{"compound": "(110) LaY2Ge4 surface", "space_group": "Immm", "method": "DFT-r2SCAN", "vacuum work function [eV]": 3.6}